First-principles data

(10-10) Ni2 Sb1 Sc1 surface (No. 194), 7.2 Å thick; r2SCAN meta-GGA; surface energy γ: 1.81 J m⁻²
BaTeSe2 (C2/c), (001) surface, 3.6 Å film; PET-OMat-S (machine-learned potential); surface energy γ: 0.20 J m⁻²
lithia (Li<sub>2</sub>O) (No. 62), (001)-oriented surface, 5.8 Å thick; PET-OMAD-S (machine-learned potential); surface energy γ: 0.57 J m⁻²
Nb5Pd4As4 (I4/m), (110) surface, 22.2 Å film; MACE-MPA-0 (machine-learned potential); surface energy γ: 1.31 J m⁻²
(100) In1 Pd1 Zr6 surface (No. 139), 8.8 Å thick; DFT (PBEsol); surface energy γ: 1.66 J m⁻²
Cs2MnCl6 (Fm-3m), (110) surface, 14.3 Å film; vdW-DF2 (remark: doubtful: it includes the strain energy of another functional's geometry); surface energy γ: 0.20 J m⁻²
scandium monosilicide (ScSi) (No. 62), (001)-oriented surface, 7.9 Å thick; PET-MAD-S 1.6 (machine-learned potential); surface energy γ: 1.80 J m⁻²
Ca8Y (I4/mmm), (001) surface, 8.2 Å film; HSE06 hybrid DFT (remark: doubtful: it includes the strain energy of another functional's geometry); surface energy γ: 0.50 J m⁻²
(110) Cu1 Hf1 Sc2 surface (No. 123), 8.9 Å thick; HSE06 hybrid DFT (remark: doubtful: it includes the strain energy of another functional's geometry); surface energy γ: 1.32 J m⁻²
Cu2ZrS3 (C2/m), (110) surface, 10.9 Å film; r2SCAN meta-GGA; surface energy γ: 0.60 J m⁻²
(101) Co1 La1 Sb2 surface (No. 129), 11.9 Å thick; MACE-MPA-0 (machine-learned potential); surface energy γ: 0.60 J m⁻²
(010) Co2 Mo1 Si3 Ti3 surface (No. 38), 5.4 Å thick; DFT (PBEsol); surface energy γ: 2.87 J m⁻²
(110) Au1 Sn1 surface (No. 123), 19.5 Å thick; r2SCAN meta-GGA; surface energy γ: 0.42 J m⁻²
(110) ordered Mg<sub>0.5</sub>Zn<sub>0.5</sub>S surface (No. 122), 9.8 Å thick; r²SCAN+D4; surface energy γ: 0.71 J m⁻²
(100) Pb4 Se5 Sn1 surface (No. 12), 18.6 Å thick; r2SCAN meta-GGA; surface energy γ: 0.37 J m⁻²
(010) Al1 Ni1 W1 surface (No. 65), 14.7 Å thick; PET-OMat-S (machine-learned potential); surface energy γ: 3.00 J m⁻²
(110) Ag1 W6 surface (No. 12), 8.1 Å thick; optB88-vdW (remark: doubtful: it includes the strain energy of another functional's geometry); surface energy γ: 3.42 J m⁻²
BaUTe4 (C2/m), (100) surface, 18.4 Å film; MACE-MPA-0 (machine-learned potential); surface energy γ: 0.35 J m⁻²
yttrium nickel borocarbide (YNi<sub>2</sub>B<sub>2</sub>C) (No. 139), (100)-oriented surface, 5.3 Å thick; r2SCAN meta-GGA; surface energy γ: 2.37 J m⁻²
(11-20) Co1 Ni3 surface (No. 187), 3.7 Å thick; SevenNet-0 (machine-learned potential); surface energy γ: 2.30 J m⁻²
Li4SrBi2 (R-3m), (11-20) surface, 9.5 Å film; r²SCAN+rVV10; surface energy γ: 0.71 J m⁻²
(100) Al4 Mo1 surface (No. 87), 6.5 Å thick; DFT (PBEsol); surface energy γ: 1.99 J m⁻²
(001) Ba2 In1 Te4 surface (No. 11), 9.3 Å thick; HISS (remark: doubtful: it includes the strain energy of another functional's geometry); surface energy γ: 0.25 J m⁻²
PbSn2Se2Te (P3m1), (11-20) surface, 4.3 Å film; HISS+SOC (remark: doubtful: it includes the strain energy of another functional's geometry); surface energy γ: 0.12 J m⁻²
(001) Sb2 Ti8 Zn1 surface (No. 12), 19.1 Å thick; DFT (PBEsol); surface energy γ: 1.58 J m⁻²
ScRuPtSn (I-4m2), (100) surface, 4.3 Å film; HSE06 hybrid DFT (remark: doubtful: it includes the strain energy of another functional's geometry); surface energy γ: 1.55 J m⁻²
(001) Cl3 Rb1 Sr1 surface (No. 62), 7.6 Å thick; r2SCAN meta-GGA; surface energy γ: 0.28 J m⁻²
Ti3Al (P63/mmc), (10-10) surface, 4.9 Å film; DFT (PBEsol); surface energy γ: 2.21 J m⁻²
(10-11) Ti2 V2 W3 surface (No. 166), 11.2 Å thick; DFT (PBEsol); surface energy γ: 2.90 J m⁻²
palladium (Pd) (No. 166), (0001)-oriented surface, 20.4 Å thick; rVV10 (remark: doubtful: it includes the strain energy of another functional's geometry); surface energy γ: 1.54 J m⁻² [observed: Pd (fcc, Fm-3m): mean surface energy = 2.1 J/m²]
(001) Mn6 Mo1 Ti5 surface (No. 71), 6.2 Å thick; PET-OMat-S (machine-learned potential); surface energy γ: 2.30 J m⁻²
(101) Ni1 Pd5 surface (No. 123), 10.6 Å thick; DFT (PBEsol); surface energy γ: 2.02 J m⁻²